DFT results

| Compound | Case | Theory | Remark | Ir 4f7/2 BE (vs. EF, one-point calibration to experiment) [eV] | EB(Ir 4f7/2) − EB(substrate Ir 4f7/2) [eV] | Initial-state contribution to the substrate-referenced iridium 4f7/2 binding-energy shift [eV] | Screening component of the substrate-referenced iridium 4f7/2 binding-energy shift [eV] |
|---|---|---|---|---|---|---|---|
| O-covered Ir(111) (0.25 ML, fcc sites, 2×2) | surface Ir atom (bonded to 9 Ir, and to Cl of the adsorbate; 1.2 Å below the adsorbate-free surface's top heavy atom) beside intact adsorbed GaCl3, coverage 0.98 × 10¹⁴ cm⁻² | r2SCAN ΔSCF on r2SCAN+rVV10 geometries | its lab check passed, but had no case like this; at best metastable, as a reacted form is lower | 60.44 | -0.37 | -0.42 | 0.05 |